DFT results

CeSe2S (P2_1/m), evaluated at temperature T = 300 K
functional: r2SCAN+rVV10
median speed (heat carriers along the worst direction): 1.2 km/s
median lifetime (heat carriers along the worst direction): 40 ps

W3MoTe6Se2 (P-6m2), at 300 K
functional: r2SCAN+rVV10
median speed (heat carriers along the best direction): 1.9 km/s
median lifetime (heat carriers along the best direction): 49 ps

Sc2Te3 (Immm), evaluated at temperature T = 300 K
functional: r2SCAN+rVV10
median speed (heat carriers along the best direction): 1.7 km/s
median lifetime (heat carriers along the best direction): 21 ps

GeAsSe (C2/m), evaluated at temperature T = 600 K
functional: r2SCAN+rVV10
median speed (heat carriers along the best direction): 2.0 km/s
median lifetime (heat carriers along the best direction): 5.6 ps

Cu2FeF6 (P2_1/c), evaluated at temperature T = 300 K
functional: r2SCAN+U
median speed (heat carriers along the best direction): 1.9 km/s
median lifetime (heat carriers along the best direction): 5.3 ps

V3O7 (Pmmn), evaluated at temperature T = 300 K
functional: r2SCAN+U+rVV10
median speed (heat carriers along the worst direction): 1.7 km/s
median lifetime (heat carriers along the worst direction): 6.8 ps

Nb2Te3 (C2/m), at 600 K
functional: r2SCAN+rVV10
median speed (heat carriers along the best direction): 1.6 km/s
median lifetime (heat carriers along the best direction): 3.9 ps

Eu2BrClF2 (P4mm), evaluated at temperature T = 300 K
functional: r2SCAN
median speed (heat carriers along the best direction): 1.5 km/s
median lifetime (heat carriers along the best direction): 6.4 ps

MgMn3O7 (R-3), evaluated at temperature T = 300 K
functional: r2SCAN+U
median speed (heat carriers along the worst direction): 3.7 km/s
median lifetime (heat carriers along the worst direction): 62 ps

SnVS3 (Pnma), evaluated at temperature T = 300 K
functional: r2SCAN+rVV10
median speed (heat carriers along the worst direction): 1.6 km/s
median lifetime (heat carriers along the worst direction): 16 ps

Ba2Sr2Y2Cu6O13 (Fmm2), evaluated at temperature T = 300 K
functional: r2SCAN
median speed (heat carriers along the worst direction): 2.1 km/s
median lifetime (heat carriers along the worst direction): 11 ps

Te2O5 (P2_1), evaluated at temperature T = 300 K
functional: r2SCAN
median speed (heat carriers along the worst direction): 1.4 km/s
median lifetime (heat carriers along the worst direction): 21 ps